DFT results

* Pt4Sn (space group I4/m), (110) surface, 8.9 Å film: r²SCAN surface energy per unit area 1.73 J m-2
* monoclinic Mg₃MoN₄ (space group C2/m, No. 12), (001) slab, 12.1 Å thin film: AM05 (remark: doubtful: it includes the strain energy of another functional's geometry) surface energy per unit area 1.13 J m-2
* orthorhombic CuSi₄Zr₂ (space group Cmcm, No. 63), (001) slab, 5.5 Å thin film: HSE (remark: doubtful: it includes the strain energy of another functional's geometry) surface energy per unit area 1.97 J m-2
* trigonal HfIr₂Sc₂ (space group P3̄m1, No. 164), (112̄0) slab, 8.9 Å thin film: vdW-DF3-opt2 (remark: doubtful: it includes the strain energy of another functional's geometry) surface energy per unit area 1.86 J m-2